r2SCAN gives GeSi8C (R3m) (+1.5% biaxial strain in the (10-10) plane) an atomic volume of 18.8 Å^3/atom.
r2SCAN+rVV10 gives Ga3 Mn1 Ru4 (R-3m, rhombohedral) (fixed MnCo4Ga3 cell) a magnetization M of 0.28 Bohr magnetons per atom.
PBEsol gives Ba1 N2 Si1 (I-42d, tetragonal) a harmonic mean of the directional hole effective masses of 0.752 m_e, a Hill shear modulus of 44.82 GPa, a Hill-averaged Young's modulus of 121.5 GPa, an elastic modulus C11 of 265.2 GPa and an elastic modulus C12 of 72.38 GPa.
r2SCAN predicts that cubic boron monophosphide (+2% axial strain along [110] at fixed cross-section) has a mean NN distance of 1.966 Å, a minimum distance from P to its nearest neighbors of 1.966 Å and a longest P–neighbour distance in the first coordination sphere of 1.985 Å.